Computed values

compound; symmetry; case; theory; remark; result
lutetium-doped Hf0.5Zr0.5O2 in the polar Pca2_1 phase, Lu on 6.25% of cation sites with compensating V_O on 1.56% of O sites; -; in-plane lattice fixed to the polar phase's (111) plane at 0% biaxial strain, most stable orientation of this phase, one Hf15Zr15Lu2O63 special quasirandom structure; r2SCAN; not checked against measurements; "pseudocubic short-axis length 5.063 angstrom; intermediate pseudocubic lattice parameter 5.108 angstrom; longest pseudocubic axis 5.266 angstrom"
amorphous SiO2 with 4.1 F per nm²; -; "C atom (bonded to 3 H and N; one of 2 alike) of intact adsorbed 1,3-dimethylimidazol-2-ylidene, coverage 0.69 per nm²"; PBEsol ΔSCF on r²SCAN+rVV10 geometries; "not checked against measurements; one small patch, and a learned potential made the glass; the surface is metastable, as it has a lower form"; core-level C 1s binding-energy shift (relative to C bonded to 3 H and N in gaseous IMe) 0.48 eV
hexagonal Os; P6_3/mmc; Bi diffusion by exchange with a vacancy, occupying the Os lattice site, associated with a missing Os atom; r2SCAN; -; "Bader charge on Bi in the most stable configuration 0.61 e; Bi magnetic moment in the lowest-energy configuration 0 Bohr magnetons; ground-state relaxation volume 3.8 Å³; d_min(Bi-Os) in the lowest-energy configuration 2.68 angstrom"
amorphous oxide with a metal composition of In:Ga:Zn = 10:1:1; -; "O atom (bonded to 3 In and 1 Zn; 3.05 Å from the defect) at an O vacancy with one H 2.7 Å away (charge -1; as H on metal; the missing O was bonded to 3 In; the metals nearest to the vacant site are Ga at 1.6 Å, In at 2.1 Å, In at 2.1 Å, In at 2.2 Å and In at 3.9 Å)"; HSE06 on r²SCAN geometries; "such values missed their lab check; a learned potential made the glass; it may ionize in a larger cell; metals trap two of the electrons, and in HSE06 such forms are almost never as stable as charge +1"; ¹⁷O quadrupole coupling constant (C_Q) 2.34 MHz
Zn/Si co-substituted wurtzite GaN with cation-site fractions of 8.33% Zn and 8.33% Si; -; (0001) thin film, 0% epitaxial strain, one Ga40Zn4Si4N48 SQS supercell, lowest unconstrained path found for ferroelectric switching of 48 f.u.; PBEsol; not checked against measurements; switching barrier Eb 102.7 meV per formula unit
hexagonal TiB2; P6/mmm; Y diffusion by exchange with a vacancy, occupying the Ti lattice site, associated with a missing Ti atom; PBEsol on r²SCAN geometries; "the same calculation in r2SCAN missed its lab check; may not be converged with the cell's size"; extrinsic diffusion activation energy (fixed vacancy concentration) 6.09 eV
neutral Cl loss channel in DEA to gaseous HfCl3(NH3) leaving HfCl2(NH3)⁻ as a loosely bound complex; -; -; ωB97M-V//ωB97X-D3(BJ); not checked against measurements; thermodynamic threshold (T = 0 K) 4.63 eV
aqueous-phase conversion of [Ti(H2O)6]³⁺ to [Ti(H2PO4)(OH)(H2O)4]⁺ by uptake of HPO4²⁻ and loss of H2O; -; ligand, in any protonation state: phosphate; LC-ωPBE-D3(BJ)/SMD//B3LYP-D4 with no outer waters; "the same calculation in ωB97M-V/SMD missed its lab check; the method's mean absolute error on like measurements is 10.4 log units"; binding constant expressed as log10 K at 25 °C 25.1
polar Pca2₁ HfO2 with cation-site fractions of 6.25% Mg and 12.5% Nb; -; no applied stress, Hf26Nb4Mg2O64 quasirandom supercell (one configuration), homogeneous reversal via polar-spacer layer interchange; r²SCAN+rVV10; not checked against measurements; "switching barrier Eb 64.6 meV per formula unit; reaction energy of polarization switching, E_final − E_initial, without dopant rearrangement 2.2 meV per formula unit; spontaneous polarization Ps (half the switched charge along c) 53.7 μC cm⁻²"
orthorhombic Pd3Be; Cmcm; -; RPBE; -; "cell length a 2.9274 angstrom; lattice parameter b 9.6866 angstrom; unit-cell parameter c 7.7552 angstrom"
cubic ordered AlSb0.125As0.875; F-43m; Al-site Sn (Sn(Al)), site 16e of an ordered alloy, 4 As neighbours, ⟨d⟩ = 2.48 Å, all Δμ = 0 (elemental references); rev-vdW-DF2 with HSE06 band edges; not checked against measurements; "midgap formation energy 1.17 eV; preferred defect charge q with the electron chemical potential at mid-gap 1 e"
diamond cubic Si; Fd-3m; substitutional Pt impurity neighboring a substitutional In impurity (Pt(Si)–In(Si)), ground-state configuration in each charge state; HSE06; -; "lowest principal elastic dipole moment at charge 0 (positive sign: defect expands the lattice) 2.0 eV; median of the three elastic dipole tensor eigenvalues for the defect with charge 0 (positive when the crystal tends to expand) 4.2 eV; maximum eigenvalue of the elastic dipole tensor Pij for q = 0 (positive = expansive) 12.6 eV"